optPBE-vdW predicts that the ZrCuGeAs (100) surface [P4/nmm] (7.4 Å thin film) (remark: doubtful: it includes the strain energy of another functional's geometry) has a γ_surf of 1.5 J/m2. GGA-PBEsol gives the HfPtNiIn (110) surface [F-43m] (9.0 Å thin film) an electronic DOS in a window of about ±0.2 eV centered on the Fermi energy of 0.661 states/eV per atom.